DFT results

PBEsol predicts that Al2Pd [No. 225] (at the r2SCAN equilibrium geometry) has a ρ₀λ figure of merit in the constant-mean-free-path approximation of 7.85 ×10⁻¹⁶ Ω m².